First-principles data

r²SCAN molecular dynamics run on hydroxylated monoclinic HfO₂(1̄11) surface carrying 2.3 terminal and 2.3 bridging OH per nm², modified by Cl substitution of OH at 3.1 per nm², recoil ejection of Hf from the surface, kick along the outward normal to the Hf atom, which has 5 Hf-O and 2 Hf-Cl bonds to the surface and lies 1.83 Å below the highest atom, 1.31 nm² cell at 0 K, one trajectory after a recoil of 20.13 eV, the departing fragment being the kicked atoms with any ligands that hung on them, less any that have broken away finished: magnetic moment within the departing fragment's atomic spheres at 167.8 fs = 0.00 Bohr magnetons, magnetic moment within the departing fragment's atomic spheres at 215.8 fs = 0.00 Bohr magnetons, magnetic moment within the departing fragment's atomic spheres at 253.3 fs = 0.00 Bohr magnetons, magnetic moment within the departing fragment's atomic spheres at 292.3 fs = 0.00 Bohr magnetons